Calculated properties

FeO2I in C2/m, no. 12 by optPBE-vdW → magnetic moment per atom 0.00 μ_B/atom
Hf2Mn4Al3 in P-3m1, no. 164 by PBEsol → magnetic moment per atom 0.33 μ_B/atom
Fe2AuNi4 in Imm2 by PBEsol → magnetic moment per atom 1.12 μ_B/atom
Fe3CoPt2Ni2 in Pmmm by PBEsol → magnetic moment per atom 1.48 μ_B/atom
CsNiIrCl6 in P312, no. 149 by HLE17 → magnetic moment per atom 0.22 μ_B/atom
TaTiMn4B2 in Amm2, no. 38, uniaxially strained by +0.8% along [100] by PBEsol → magnetic moment per atom 0.13 μ_B/atom
BaSrZrMnO6 in F-43m, no. 216, spin spiral with a rotation angle of 120° by HSE06 → magnetic moment per atom 0.00 μ_B/atom
V2Sn3S3Se7 in P3m1, no. 156, at the lattice parameters of V2Pt3S3Se7 by r2SCAN+D3(BJ) → magnetic moment per atom 0.16 μ_B/atom
Eu2H3Cl in P-3m1, no. 164, +2.4% biaxial strain in (0001), no Poisson relaxation by LDA+U → magnetic moment per atom 2.33 μ_B/atom
Fe4PdPtB4 in P4/m, no. 83, alternating spin-up and spin-down (001) planes by LDA → magnetic moment per atom 0.00 μ_B/atom
CoNiCu in P3m1, no. 156, P = 12 GPa by optB88-vdW → magnetic moment per atom 0.66 μ_B/atom
RbLiIrF6 in P312 by HSE06 → magnetic moment per atom 0.11 μ_B/atom
Co2Pt2Fe in Imm2, no. 44 by PBEsol → magnetic moment per atom 1.37 μ_B/atom
Cr2FeGaN in P4/mmm, no. 123 by HSE06 → magnetic moment per atom 2.00 μ_B/atom
Nb3Mn5Co3Zn in P3m1, no. 156, uniaxially strained by +0.75% along [0001] by OFR2 → magnetic moment per atom 0.16 μ_B/atom
CoRh2Se4 in C2/m, no. 12, +3.6% shear, axes [001] and [010] by PBEsol → magnetic moment per atom 0.10 μ_B/atom